DFT results

r²SCAN+rVV10 predicts that tetragonal ordered AgIn0.5Al0.5Se2 (I-4) has a per-axis rms displacement of Ag atoms from equilibrium at 298 K of 0.199 Å, a per-axis rms displacement of In atoms from equilibrium at 298 K of 0.131 Å, a per-axis rms displacement of Al atoms from equilibrium at 298 K of 0.119 Å and a per-axis rms displacement of Se atoms from equilibrium at 298 K of 0.138 Å.